Computed values

We ran r2SCAN+rVV10 on SiHCl₃-adsorbed α-quartz SiO₂ (0001) surface, 9.7 geminal silanol groups/nm² (molecular adsorption, coverage 0.70 nm⁻²) and found that its Bader charge on the adsorbate (net, positive for electron loss) is 0.01 e and its E_vac(after adsorption) − E_vac(before adsorption) is -0.22 eV.
When a F_O center in rhombohedral indium gallium zinc oxide (R3m, rhombohedral) (BTE-RTA, 300 K, ordered crystal model, O site in a 1 Ga/3 Zn coordination shell, defect charge q = +1, N_def = 1×10^20 cm^-3, phonon-electron scattering omitted) is calculated with HSE06 (partly with r2SCAN force constants) + T-matrix and Boltzmann transport (remark: the same calculation in r2SCAN missed its lab check on dopants that give free carriers; the defect's scattering is probably a little low; the real, disordered material conducts heat much less well), the phonon frequency at 50% cumulative lattice thermal conductivity is 1.6 THz and the phonon mean free path ℓ at which the normalised accumulated κ is 50% is 210 nm.
When the reaction RuO4* → RuO3* + O* on Ru(0001) precovered with 11.8 Si per nm² (1.02 nm² cell) is calculated with rev-vdW-DF2 (remark: the layer has a lower arrangement that the search missed; the barrier may be too high, as the path starts above the reactants' lowest state; the saddle has no imaginary mode on a rigid slab; the surface itself rearranges; the layer rearranges into a lower form than its reference), the Ru-O bond length in the transition state (breaking bond) is 2.53 Å, the q_ads(TS), net Bader charge is -5.15 e and the zero-point energy correction to the forward activation energy is -0.03 eV.
We ran r2SCAN+rVV10 on the reaction O-H* + Hf(OtBu)4 → O-Hf(OtBu)3* + tBuOH (Hf(OtBu)4 = tetrakis(tert-butoxo)hafnium) at a full inhibitor layer of acetic acid (bound by AcOH + OH* → C2H3O2* + H2O; 6.7 per nm²), less one molecule per cell, on amorphous HfO₂ with 6.7 OH/nm² (1.19 nm² periodic slab model) (remark: a surface atom is drawn up, over an unknown barrier; an unconfirmed saddle; one patch of a glass that a learned potential made) and found that its net Bader charge of the reacting H atom at the TS is 0.58 e and its net Bader charge of the reacting Hf atom at the TS is 2.64 e.